DFT results

At the r2SCANh level, Li7SiSb (P3m1) shows a crystal density of 2.27 g/cm³ and an energy above the convex hull of competing phases of 18 meV/atom.
According to PBE, Ge5B2O7Te6 (C2) has a crystal density of 2.69 g/cm³, an energy above the convex hull of competing phases of 69 meV/atom and an E_coh of 4.40 eV/atom.
According to r2SCAN, IrNi2Hf3H3 (P-1) has a crystal density of 13.29 g/cm³, an energy above the convex hull of competing phases of 105 meV/atom, an E_coh of 5.25 eV/atom and a total density of states (TDOS) at E_F of 0.32 per eV per atom.
At the r2SCAN level, Sr2BaBN3 (P4/mmm) shows a crystal density of 4.54 g/cm³, an energy above the convex hull of competing phases of 61 meV/atom and an E_coh of 4.75 eV/atom.
According to PBE, NbGdN2 (P63/mmc) has a crystal density of 9.22 g/cm³, an energy above the convex hull of competing phases of -19 meV/atom, an E_coh of 6.67 eV/atom and a total density of states (TDOS) at E_F of 0.02 per eV per atom.
At the PBE level, Cr2KO4 (P21/m) shows a crystal density of 3.62 g/cm³, an energy above the convex hull of competing phases of 7 meV/atom, an E_coh of 5.04 eV/atom and a total density of states (TDOS) at E_F of 0.78 per eV per atom.
At the r2SCAN level, Y2Mn3RuGe4 (P-4m2) shows a crystal density of 6.88 g/cm³, an energy above the convex hull of competing phases of -8 meV/atom, an E_coh of 4.61 eV/atom and a total density of states (TDOS) at E_F of 0.31 per eV per atom.
At the PBE level, CuSe2S7 (C2) shows a crystal density of 1.97 g/cm³, an energy above the convex hull of competing phases of 60 meV/atom and an E_coh of 3.00 eV/atom.